{"formula": "Pt3GeSi", "sg": "Cmcm", "case": "-1% biaxial strain in the (001) plane", "xc": "r2SCAN meta-GGA", "remark": "doubtful", "average DOS within approximately ±0.2 eV of the Fermi level [states/eV per atom]": 0.315, "energy difference ΔE with respect to the unstrained lattice [meV per atom]": 1.873}
{"formula": "HfZr2N3", "sg": "P-3m1", "xc": "PBE+rVV10L", "average DOS within approximately ±0.2 eV of the Fermi level [states/eV per atom]": 0.313}
{"formula": "Ni8CO", "sg": "P4/mmm", "case": "spins ferromagnetic", "xc": "DFT (PBEsol)", "average DOS within approximately ±0.2 eV of the Fermi level [states/eV per atom]": 1.341, "degree of spin polarisation around EF [%]": -41.39, "largest single-site spin moment (m_max) [μ_B]": 0.642}
{"formula": "WGe", "sg": "P-6m2", "xc": "r2SCAN meta-GGA", "average DOS within approximately ±0.2 eV of the Fermi level [states/eV per atom]": 0.271, "Fermi-surface average of vF [10⁵ m/s]": 5.136, "Hill-averaged shear modulus GH [GPa]": 112.0, "E_VRH [GPa]": 285.6, "single-crystal elastic constant C11 [GPa]": 284.2, "single-crystal elastic constant C12 [GPa]": 125.1}